formula & space group & case & method & remark & result \\
\hline
Hf$_{2}$CrNi intermetallic & P4/mmm & on the lattice of Hf2CrPt & SevenNet-0 (machine-learned potential) & doubtful: it relaxed to a cell whose proportions differ from the given one's by over 8% & elastic stiffness constant C$_{44}$ 22.72 GPa; Poisson's ratio (Hill) 0.380; isotropic aggregate V$_{P}$ 3.797 km/s; transverse sound velocity v$_{t}$ of the polycrystalline aggregate 1.672 km/s; Debye characteristic temperature from elastic data 216.5 K \\
lutetium silver oxide LuAgO$_{2}$ & P6$_{3}$/mmc & - & PET-MAD-S 1.6 (machine-learned potential) & - & elastic stiffness constant C$_{44}$ 8.61 GPa; Poisson's ratio (Hill) 0.375 \\
ReRu3 & P63/mmc & - & SevenNet-0 (machine-learned potential) & - & elastic stiffness constant C$_{44}$ 34.35 GPa; Poisson's ratio (Hill) 0.436; isotropic aggregate V$_{P}$ 5.176 km/s; transverse sound velocity v$_{t}$ of the polycrystalline aggregate 1.739 km/s; Debye characteristic temperature from elastic data 243.3 K \\
K2CdSiSe4 & I-42m & - & PET-MAD-S 1.6 (machine-learned potential) & doubtful: the cell is unstable against strain in DFT & elastic stiffness constant C$_{44}$ 1.04 GPa; Poisson's ratio (Hill) 0.406 \\